PBE+D3(BJ) gives GaBP2 in R3m a hole mass (harmonic mean over directions) of 0.263 m_e.
GGA-PBEsol predicts that CdSiMoO6 in P312, trigonal (remark: doubtful) has a hole mass (harmonic mean over directions) of 1.100 m_e.
GLLB-SC gives Ge5Si11 in Pm (+1% biaxial strain in the (001) plane, other dimensions held) a hole mass (harmonic mean over directions) of 0.180 m_e.
r2SCAN meta-GGA predicts that GaSc5N6 in P-6m2, hexagonal has a hole mass (harmonic mean over directions) of 0.332 m_e.
r2SCAN meta-GGA gives CaSO4 in F-43m, cubic (uniaxial strain ∥ [111]: -1%) (remark: doubtful) a hole mass (harmonic mean over directions) of 4.039 m_e.
r2SCAN+rVV10 gives BaSc2HfO6 in P4/mmm, tetragonal a hole mass (harmonic mean over directions) of 1.055 m_e.
GGA-PBEsol gives La2O2Se in P-3m1, trigonal (uniaxial strain ∥ [0001]: -2%) a hole mass (harmonic mean over directions) of 1.033 m_e, an energy relative to the unstrained cell of 3.262 meV/atom and a uniaxial stress, positive in tension of -2.531 GPa.
GGA-PBE gives Ge3Si3N8 in Cc (+2.4% biaxial strain in the (001) plane, other dimensions held) (remark: doubtful) a hole mass (harmonic mean over directions) of 1.330 m_e.